{"formula": "Si₀.₅Ge₀.₅(100)-(2×1) precovered with 1 ML Cl (one per dimer atom), after adsorptive uptake of 13.1 O/nm²", "case": "cell area 1.23 nm²", "xc": "HSE06//r²SCAN+rVV10", "remark": "a rebuilt layer, which a real surface needn't reach; one random arrangement of the alloy; r2SCAN+rVV10 missed its lab check on level shifts", "modification-induced vacuum level shift, measured against the potential deep inside the slab [eV]": -0.73}
{"formula": "initially bare (101̄0)-oriented AlN after a surface uptake of 2.2 × 10¹⁴ HCl/cm²", "case": "cell area 0.93 nm²", "xc": "r²SCAN+rVV10", "modification-induced vacuum level shift, measured against the potential deep inside the slab [eV]": 0.98}
{"formula": "amorphous SiO₂ with F (rearranged, 1.4 HF adsorbed per nm²)", "case": "cell area 1.45 nm²", "xc": "HSE06//r²SCAN+rVV10", "remark": "a rebuilt layer, which a real surface needn't reach; one patch of a glass that a learned potential made", "modification-induced vacuum level shift, measured against the potential deep inside the slab [eV]": -0.06}
{"formula": "a rearranged form of bare monoclinic HfO2(001), after adsorbing 0.9 HCl per nm²", "case": "1.05 nm² cell", "xc": "r²SCAN+rVV10", "modification-induced vacuum level shift, measured against the potential deep inside the slab [eV]": -0.29}
{"formula": "bare 2×1-reconstructed diamond(100), dimers symmetric, following hydrogen adsorption to 15.8 × 10¹⁴ cm⁻²", "case": "cell area 1.01 nm²", "xc": "rev-vdW-DF2//r²SCAN+rVV10", "remark": "r2SCAN+rVV10 missed its lab check on level shifts; r2SCAN+rVV10's magnetism here may be an artefact", "modification-induced vacuum level shift, measured against the potential deep inside the slab [eV]": -2.64}
{"formula": "hydroxylated α-phase Al₂O₃(0001) with 15.3 bridging OH per nm², after replacing 15.3 OH per nm² with Cl", "case": "cell area 1.37 nm²", "xc": "r²SCAN+rVV10", "remark": "a rebuilt layer, which a real surface needn't reach", "modification-induced vacuum level shift, measured against the potential deep inside the slab [eV]": 2.56}
{"formula": "initially clean β-Si₃N₄(101̄0) with 1.5 N/nm² replaced by Cl (3 Cl per N)", "case": "cell area 1.32 nm²", "xc": "rev-vdW-DF2//r²SCAN+rVV10", "remark": "a rebuilt layer, which a real surface needn't reach", "modification-induced vacuum level shift, measured against the potential deep inside the slab [eV]": -0.10}
{"formula": "initially bare a-InGaZnO₄ with 6.0 HF adsorbed per nm²", "case": "cell area 1.16 nm²", "xc": "RPBE//r²SCAN+rVV10", "remark": "a rebuilt layer, which a real surface needn't reach; one patch of a glass that a learned potential made", "modification-induced vacuum level shift, measured against the potential deep inside the slab [eV]": -0.77}
{"formula": "initially bare wurtzite ZnO(10-10), after adsorbing 4.5 HCl per nm²", "case": "1.34 nm² cell", "xc": "rev-vdW-DF2//r²SCAN+rVV10", "modification-induced vacuum level shift, measured against the potential deep inside the slab [eV]": 1.04}
{"formula": "Si(100)-(2×1), with one Cl on each dimer atom, after replacing 6.8 Cl per nm² by F", "case": "1.18 nm² cell", "xc": "RPBE//r²SCAN+rVV10", "remark": "r2SCAN+rVV10 missed its lab check on level shifts", "modification-induced vacuum level shift, measured against the potential deep inside the slab [eV]": 0.50}
{"formula": "initially bare anatase TiO2(101), after replacing 1.7 O per nm² by 2 F each", "case": "1.16 nm² cell", "xc": "RPBE//r²SCAN+rVV10", "modification-induced vacuum level shift, measured against the potential deep inside the slab [eV]": 0.71}
{"formula": "initially bare bixbyite-type In₂O₃(111) after O → 2 Cl exchange at 3.4 O sites per nm²", "case": "cell area 1.78 nm²", "xc": "rev-vdW-DF2//r²SCAN+rVV10", "remark": "a rebuilt layer, which a real surface needn't reach", "modification-induced vacuum level shift, measured against the potential deep inside the slab [eV]": 0.65}
{"formula": "F-decorated MoS₂ single layer, 1.4 F adatoms per nm²", "case": "cell area 1.40 nm²", "xc": "HSE06//r²SCAN+rVV10", "modification-induced vacuum level shift, measured against the potential deep inside the slab [eV]": 0.24}
{"formula": "4H-SiC(0001), with one H on each top Si atom, after adsorbing 12.2 O per nm²", "case": "cell area 0.98 nm²", "xc": "RPBE//r²SCAN+rVV10", "remark": "a rebuilt layer, which a real surface needn't reach; on the hexagonally stacked one of this polytype's two terraces; r2SCAN+rVV10 missed its lab check on level shifts", "modification-induced vacuum level shift, measured against the potential deep inside the slab [eV]": -2.26}
{"formula": "initially bare (101̄0)-oriented GaN after a surface uptake of 4.1 × 10¹⁴ HCl/cm²", "case": "cell area 0.99 nm²", "xc": "RPBE//r²SCAN+rVV10", "modification-induced vacuum level shift, measured against the potential deep inside the slab [eV]": 1.37}
{"formula": "a rearranged form of hydroxylated hexagonal La2O3(0001), with OH, after replacing 0.8 OH per nm² by Br", "case": "1.20 nm² cell", "xc": "HSE06//r²SCAN+rVV10", "modification-induced vacuum level shift, measured against the potential deep inside the slab [eV]": 0.39}